First-principles data

Within mBEEF, In₅AlAs₄Sb₂ (#1) is found to have a theoretical gap between filled and empty levels of 0.000 eV.
C_O (4-fold site) in orthorhombic perovskite YGaO₃ (1 in 24) was studied in PBEsol, where its theoretical gap between filled and empty levels equals 0.924 eV.
Te_Cd in chalcopyrite cadmium tin arsenide (#122) (1 in 8) was studied in optB86b-vdW, where its theoretical gap between filled and empty levels equals 0.000 eV.
Bi_Sn (site 2 of 3) in HfSn₃S₅Se₃ (#6) (1 in 9) was studied in vdW-DF-C09, where its theoretical gap between filled and empty levels equals 0.000 eV.